{"compound": "hcp gold", "system": "started as hcp", "method": "DFT-LDA", "remark": "doubtful: it includes the strain energy of another functional's geometry", "energy relative to the fcc structure [meV/atom]": 3.51}